Simulation summary

At the DFT-HSE06 level, D022 NbAl3 in I4/mmm (-0.5% uniaxial strain along [100]) shows a calculated band gap of 0.00 eV. Experiment gives unstrained NbAl3 (phase not stated) a band gap of 0 eV (metallic, no gap).

According to r2SCAN+D3(BJ), PtN2O2 in R-3m (at a pressure of 2 GPa) has a lowest optical phonon at the zone centre (negative if imaginary) of 77.20 cm⁻¹.

At the DFT (LDA) level, Ir3Os in Cmmm shows a calculated band gap of 0.00 eV.

At the MVS level, Ga4Mn in Im-3m shows a net moment of 0.00 μB per atom.

At the PET-OMAD-S (machine-learned potential) level, ScLiZnAl in F-43m (remark: without LO-TO splitting) shows a top optical phonon of 399 cm⁻¹.

According to GFN1-xTB (tight binding), B2PAs in I-42d (+1.6% biaxial strain in the (100) plane) has an energy relative to the unstrained cell of 6.350 meV/atom and a mean in-plane stress, positive in tension of 4.966 GPa.

According to DFT-HSE06, β-bismuth tetratitanate (+1% [010] uniaxial strain) has a lowest optical phonon at the zone centre (negative if imaginary) of -71.73 cm⁻¹.

At the DFT-PBEsol level, Pt3Ir5 in P4/mmm shows a density of states within about 0.2 eV of the Fermi level of 1.253 states/eV per atom.

At the PET-OMat-S (machine-learned potential) level, Au2SrGeS2Se2 in C2 shows a lowest optical phonon at the zone centre (negative if imaginary) of 32.89 cm⁻¹.

According to HISS, ordered AlP0.4As0.6 in Cm has a calculated band gap of 2.39 eV.

According to r2SCAN+D3(BJ), InNaH4 in Cmcm has a volume of 14.4 Å³ per atom.

According to DFT-PBEsol, InIr2Zr in P4/mmm (remark: doubtful) has a mean Fermi velocity of 5.562 10⁵ m/s.

At the MACE-MPA-0 (machine-learned potential) level, Cr2MoV3W2 in I4mm shows an energy of formation of -0.05 eV per atom.

At the rMS-RPBEl level, ZnHg2CdS4 in Cm shows a hole mass (harmonic mean over directions) of 0.225 m_e.

According to DFT-HSE06, BeMgGeSiAs4 in I-4 has a volume of 21.6 Å³ per atom.

According to SevenNet-l3i5 (machine-learned potential), TiNi2Cu in I-4m2 has a volume of 12.1 Å³ per atom.